Simulation summary

When a slab model of the orthorhombic Pca21 ZrO<sub>2</sub> (111) surface (free-standing, 2 cation layers) (c as polar axis, positive polar surface functionalized with OH⁻ and negative one with H⁺, areal density 1 per 46 Å² each) is calculated with r2SCAN on r2SCAN+rVV10 geometries (remark: not checked against measurements; sensitive to the arrangement of H), the E<sub>vac</sub> at the face with positive polarisation charge referenced to E<sub>vac</sub> at the face with negative polarisation charge is 0.32 eV.

We ran r2SCAN+rVV10 on a slab model of the orthorhombic Pca21 Hf<sub>0.5</sub>Zr<sub>0.5</sub>O<sub>2</sub> (001) surface (free-standing, 8 cation layers) (polar axis along c, alternating Hf/Zr layers, uptake of 2 H<sub>2</sub>O per 26 Å² on each face, face polarity labels taken from the as-cut slab) (remark: not checked against measurements; the film left that phase as it relaxed, and what it became depends on the search; sensitive to the arrangement of H) and found that its E<sub>vac</sub> at the face with positive polarisation charge referenced to E<sub>vac</sub> at the face with negative polarisation charge is 0.00 eV.

We ran r2SCAN+rVV10 on a slab model of the orthorhombic Pca21 HfO<sub>2</sub> (101) surface (free-standing, 8 cation layers) (P ∥ c, 5 H<sub>2</sub>O(ads) per face, 36 Å² cell) (remark: not checked against measurements; it may have no barrier to the lower form; some molecules are loosely bound and turn easily; sensitive to the arrangement of H; only metastable) and found that its E<sub>vac</sub> at the face with positive polarisation charge referenced to E<sub>vac</sub> at the face with negative polarisation charge is -3.03 eV and its ionization potential change ΔI compared with the bare slab (bulk valence band top to vacuum level, both faces averaged) is 0.62 eV.

We ran PBEsol on r2SCAN+rVV10 geometries on a (0001)-cut slab of B4 (wurtzite, P63mc) AlN with 6 cationic layers and vacuum on both sides (2×2 surface unit cell, area 33 Å², 2 F⁻ added to the positively charged face and an equal number of H⁺ to the negatively charged face) (remark: not checked against measurements; sensitive to the arrangement of H) and found that its E<sub>vac</sub> at the face with positive polarisation charge referenced to E<sub>vac</sub> at the face with negative polarisation charge is 0.75 eV.